Task: estimate the r2SCAN+rVV10 result for the reaction Na-O + HF → Na-F + H-O of one molecule with one Na-O bond in amorphous Na₂Si₂O₅ network (at one 2.39 Å bond picked as typical, with the attacked Na bonded to 4 O, and the leaving O to 1 Si and 5 Na at angles of 80°, 81°, 105°, 117° and 155° to the bond, before the molecule comes) (remark: a learned potential made the glass).
Answer: net charge on the attacked Na by Bader partitioning 0.89 e and AIM charge on the departing oxygen atom -1.62 e

Task: estimate the RPBE result for PtAl₂ [Fm3̄m] (fluorite-type structure, in hydrostatic tension) (remark: not checked against measurements; in r2SCAN an instability sets in before the peak).
Answer: ideal hydrostatic tensile strength (first maximum of the true stress) 18.6 GPa and mean linear engineering strain at peak stress 14 %

Q: What does transition-state theory on RPBE with r2SCAN+rVV10's prefactor give for a single Cu adatom on a (1×1) Cu monolayer on Pt(111) (remark: not checked against measurements; the added element's arrangement is assumed; the prefactor is assumed, and may be tenfold off)?
A: The per-path rate constant for adatom exchange with a surface atom at 25 °C is 650 s⁻¹, the per-path rate constant for adatom exchange with a surface atom at 100 °C is 55000 s⁻¹, the per-path rate constant for adatom exchange with a surface atom at 250 °C is 8.6e+06 s⁻¹ and the per-path rate constant for adatom exchange with a surface atom at 400 °C is 1.4e+08 s⁻¹.

Task: estimate the LAK on r2SCAN geometries result for an O atom (bonded to 2 In, 1 Ga and 1 Zn at 1.93 to 2.40 Å) in amorphous In-Ga-Zn oxide (In:Ga:Zn = 2:3:1) (defect-free, quenched sample 7) (remark: such values missed their lab check; a learned potential made the glass).
Answer: ¹⁷O C_Q -2.21 MHz

Q: What does r2SCAN+rVV10 give for the band of the rock of NH2 bonded to Si (one mode per cell) at the reacting site before the step N-HfCl3* + N2H4 → N-HfCl2(NHNH2)* + HCl (earlier: HfCl4 binds at N-H and loses Cl as HCl) on β-Si₃N₄(0001) with surface densities of 6.0 nm⁻² for NH₂ and 6.0 nm⁻² for NH (1.5 nm² cell) (remark: less sure, as it couples to atoms that were held)?
A: The proportion of the band due to the named motion is 60 %.

Task: estimate the LAK ΔSCF on r2SCAN geometries result for an O atom (neighbours Zn at 2.01 Å (which has 4 O), Zn at 2.04 Å (4 O), In at 2.13 Å (5 O), In at 2.15 Å (5 O); 3.94 Å from the defect) at an O vacancy holding one H (charge +1; as H on metal; the missing O was bonded to 3 In; nearest metals In at 1.9 Å, In at 2.3 Å, In at 2.6 Å, Zn at 3.3 Å and Zn at 3.3 Å) in amorphous In-Zn mixed oxide with a molar In-to-Zn ratio of 1:1 (remark: not checked against measurements; a learned potential made the glass; includes a lasting rearrangement of the glass; without the cell's charged background, about 0.2 eV higher per unit of positive charge).
Answer: O 1s XPS binding energy shift vs. the mean over O atoms in the defect-free film -0.20 eV

Task: estimate the ωB97M-V/SMD//B3LYP-D4 with 12 explicit outer waters result for the formation of [Mo(C₂H₄NO₂)(OH)₃(H₂O)] from [Mo(OH)₄(H₂O)₂] and C₂H₅NO₂ in aqueous solution with release of 2 H₂O (ligand, in any protonation state: glycinate) (remark: not checked against measurements, and ωB97M-V/SMD's mean absolute error on binding constants is 2.5 log units).
Answer: log K value for the reaction at 25 °C 4.3 and standard reaction Gibbs energy at 25 °C -24.3 kJ/mol

Q: What does r²SCAN give for interstitial N paired with F sitting off-centre in the Mo vacancy in Mo [Im3̄m] (108-site supercell)?
A: The distance between the fluorine and nitrogen atoms in the most energetically favorable arrangement found is 2.51 Å.

Task: estimate the LAK on r2SCAN geometries result for an O atom (bonded to 1 In and 2 Zn; 3.72 Å from the defect) at an O vacancy holding one H (charge +1; as H on metal; the missing O was bonded to 2 In and 2 Zn; nearest metals Zn at 1.9 Å, In at 2.1 Å, In at 2.2 Å, Zn at 2.7 Å and Zn at 3.4 Å) in amorphous In-Zn oxide (In:Zn = 1:2) (remark: such values missed their lab check; a learned potential made the glass; includes a lasting rearrangement of the glass).
Answer: ¹⁷O C_Q 4.16 MHz

Q: What does r2SCAN+rVV10//rev-vdW-DF2 give for surface-bound CH₃C on aluminum-terminated NiAl(100) (remark: the same calculation in rev-vdW-DF2 missed its lab check; some starts fell apart, so it may be short-lived)?
A: The ΔE_form (ref. CH₄(g) and H₂(g)) is 1.60 eV.

Q: What does HSE06-D3//r2SCAN+rVV10 give for acetic acid adsorbed on fluorinated MgO(111), with 13.1 bridging F per nm² (coverage 1.09 per nm², intact) (remark: not checked against measurements)?
A: The E_ads (negative for stable adsorption) is -0.35 eV.

Q: What does HSE06-D3(BJ)//r2SCAN+rVV10 with a ωB97M-V cluster correction give for the etch step (*Ge)2(*GeCl)SiCl + H(g) → (*Ge)2SiHCl + *GeCl• (H• breaking the Si-Ge dimer bond, from the Si side) on dimerized Si₀.₅Ge₀.₅(100)-(2×1) with all dimer atoms singly capped by chlorine (at a site with one Si that starts bonded to Cl at 2.04, Ge at 2.38, Ge at 2.39 and Ge at 2.46 Å, whose 2.46 Å bond breaks, 1.22 nm² cell) (remark: not checked against measurements; one random arrangement of the alloy)?
A: The ΔE_rxn from isolated reactants to product is -1.56 eV.

Task: estimate the PBEsol at r2SCAN's lattice result for the silicon–calcium complex (Si_Y–Ca_Y) in cubic Y₂O₃ (charge +1, C1 symmetry, local vibrational mode: the 3rd highest of 4, mainly a stretch of O-Si) (remark: its lab check passed, but had no case like this).
Answer: harmonic wavenumber 740 cm^-1

Task: estimate the RPBE//rev-vdW-DF2 result for Cu(CH3) adsorbed on Al/Cu-terminated θ-CuAl2(101) (remark: the same calculation in rev-vdW-DF2 missed its lab check).
Answer: reaction energy of formation from solid copper, gaseous CH₄ and gaseous H₂ 0.79 eV

Q: What does HSE give for Ir on Ga's site in β-Ga2O3 [C2/m] (charge +2, spin 1, on the Ga site with 6 O at a mean 2.00 Å, about Cs symmetry, nucleus: Ga with 6 O at 1.90 to 2.21 Å, 3.17 Å from the atom with the most spin, mean of 2 alike) (remark: the isotropic part lacks core polarization)?
A: The smallest-magnitude principal value of the ⁶⁹Ga hyperfine tensor is 12.3 MHz, the gallium-69 hyperfine parameter along the principal axis of second-strongest coupling is 12.8 MHz and the ⁶⁹Ga principal hyperfine coupling constant (largest in magnitude) is 17.1 MHz.

Task: estimate the rev-vdW-DF2 result for cleavage of hydrogen from surface-bound NH₂, with NH and H both staying adsorbed, on Ni₂Al₃(101̄1) terminated by aluminum (remark: not checked against measurements).
Answer: ΔEr (each adsorbed species calculated separately) -0.05 eV